DFT results

Calculations on the reaction Ga(acac)* + Hacac(g) → Ga(acac)2* + H* (on O) at a top Ga atom (originally bonded to 3 O) on unmodified β-Ga2O3(010) surface (1.37 nm² surface cell) with ωB97M-V//r2SCAN+rVV10 (remark: not checked against measurements; a state may be metastable; crowded by its periodic images; the surface is metastable, as it has a lower form) yield a ΔE_uptake of the ligand of -2.94 eV.
Calculations on the reaction BuNH2 → C4H10N* + H* (by N-H scission; BuNH2 = butylamine) on bare (110) face of molybdenum (1.12 nm² supercell, gas pressure 10 Pa) with transition-state theory on r2SCAN+rVV10 (remark: this method missed its lab check on sticking probabilities; assumes that the H is carried off; with estimated vibrations) yield a log₁₀ of the net reaction rate per surface site (s⁻¹) at 150 °C, side reactions ignored of 4.5, a log₁₀ of the net reaction rate per surface site (s⁻¹) at 250 °C, side reactions ignored of 4.4, a log₁₀ of the net reaction rate per surface site (s⁻¹) at 350 °C, side reactions ignored of 4.4 and a log₁₀ of the net reaction rate per surface site (s⁻¹) at 450 °C, side reactions ignored of 4.4.